Computed values

formula & case & method & remark & energy relative to the bulk wurtzite (P63mc) phase and free H2O at 0 K [meV per cation] \\
\hline
free-standing wz-ZnO(11-20) (bulk space group P6_3mc, thickness of 10 cation layers) & with 4 H2O taken up on each face per 29 Å² cell & r²SCAN+rVV10 & not checked against measurements & -171.0 \\